In2S3 (R-3m), on the lattice of Sb2S3 by PBE+D3(BJ) -> shear modulus (Hill average) 16.28 GPa, Young's modulus (Hill average) 39.61 GPa, elastic constant C11 93.45 GPa, elastic constant C12 34.69 GPa, elastic constant C13 5.56 GPa
Pb<sub>4</sub>C<sub>3</sub>Ge (#115), ε<sub>biax</sub> = +1% in the (001) plane by PBEsol -> calculated band gap 0.0 eV
Ti<sub>4</sub>GaAl<sub>3</sub> (#47), ε<sub>biax</sub> = +0.5% in the (010) plane by PBE -> density of states at the Fermi level 0.866 states/eV per atom, mean in-plane stress, positive in tension 1.114 GPa
Sn<sub>3</sub>SiO<sub>8</sub> (#148), +2.4% biaxial strain in (0001), no Poisson relaxation by PBEsol -> hole mass (harmonic mean over directions) 2.178 m_e, energy relative to the unstrained cell 19.12 meV/atom, mean in-plane stress, positive in tension 12.37 GPa
GaAlO<sub>3</sub> (#8) by MACE-MPA-0 (machine-learned potential) -> formation energy -2.6 eV/atom
ZnO (#216), ε<sub>biax</sub> = -3% in the (110) plane by PBE0@PBE -> calculated smallest direct gap 3.156 eV; vs observed: unstrained ZnO (zinc blende, F-43m): band gap 3.27 eV
WMoS<sub>2</sub>Se<sub>2</sub> (#164), uniaxial [1-100] strain of -1% by PBE+D3(BJ) -> hole mass (harmonic mean over directions) 1.085 m_e, energy relative to the unstrained cell 1.277 meV/atom, uniaxial stress, positive in tension -2.119 GPa
Sn<sub>2</sub>HfTiO<sub>6</sub> (#38), uniaxial [001] strain of -1.2% by LAK -> calculated smallest direct gap 2.344 eV